Calculated properties

Al₂BAs₃ in I4̄m2, +0.75% biaxial strain in the (001) plane / r2SCAN meta-GGA (remark: without LO-TO splitting) / maximum zone-center phonon frequency (no LO-TO splitting): 585 cm-1